Calculated properties

PBE+D3(BJ) run on CaSe3 (Pmm2) (remark: doubtful) finished: electronic density of states near the Fermi level (within about 0.2 eV) = 0.173 states/eV per atom
rev-vdW-DF2 run on SSe3SnTi (No. 156) finished: electronic density of states near the Fermi level (within about 0.2 eV) = 0.127 states/eV per atom
DFT-LDA run on I2MoN2Ta (No. 187) finished: electronic density of states near the Fermi level (within about 0.2 eV) = 0.705 states/eV per atom
r2SCAN+rVV10 run on C15 Mo2Zr, uniaxially strained by -0.8% along [110] finished: electronic density of states near the Fermi level (within about 0.2 eV) = 0.510 states/eV per atom
LDA (VWN) run on ClFe2P, nanosheet, uniaxially strained by +1% along a shortest lattice vector (remark: doubtful: the cells may differ in a second way, such as a distortion that only some of them made, so their differences needn't come from the stated change) finished: electronic density of states near the Fermi level (within about 0.2 eV) = 0.736 states/eV per atom, DOS spin polarization near EF = -12.05 %, maximum atom-resolved spin moment = 2.045 Bohr magnetons
DFT-LDA run on Bi2FeO6Ru (No. 146), uniaxially strained by +1.5% along [0001] finished: electronic density of states near the Fermi level (within about 0.2 eV) = 0.780 states/eV per atom, DOS spin polarization near EF = 17.67 %, maximum atom-resolved spin moment = 3.543 Bohr magnetons
DFT (PBEsol) run on InCuNiSn (Pmn21) finished: electronic density of states near the Fermi level (within about 0.2 eV) = 0.393 states/eV per atom
DFT (PBE) run on Nb3Si4Ta3 (No. 38) finished: electronic density of states near the Fermi level (within about 0.2 eV) = 0.670 states/eV per atom